First-principles data

An O atom (bonded to 4 In at 2.15 to 2.51 Å) in a-In-Zn-O (cation ratio In:Zn = 2:1) (quenched sample no. 6, free of defects) was studied in r2SCAN meta-GGA (remark: such values missed their lab check; a learned potential made the glass), where its quadrupole coupling C_Q of ¹⁷O equals 2.45 MHz and its field-gradient asymmetry η equals 0.20. Within HSE06 on r2SCAN geometries, an O atom (bonded to 3 In; 3.58 Å from the defect) at an O vacancy (charge +2; the missing O was bonded to 3 In and 1 Zn; nearest metals Zn at 2.1 Å, In at 2.3 Å, In at 2.4 Å, In at 2.6 Å and Ga at 3.8 Å) in a-InGaZnO (In:Ga:Zn = 3:1:1) (remark: such values missed their lab check; a learned potential made the glass) is found to have a quadrupole coupling C_Q of ¹⁷O of 5.70 MHz.